{"formula": "diamond cubic Si", "sg": "Fd-3m", "case": "Au on Si's site next to Te on Si's site, charge -1, atom: Au with 3 Si at 2.34 Å and 1 Te at 2.71 Å, part of the defect", "xc": "r2SCAN ΔSCF", "remark": "such values missed their lab check, which had only other elements; the reference defect: the ground state's spin is unsure; one k-point can split like atoms by about 0.3 eV; the frozen core may make Au's shifts too large", "initial-state part of the Au 4f shift (relative to Au on Si's site at charge -1) [eV]": -0.92}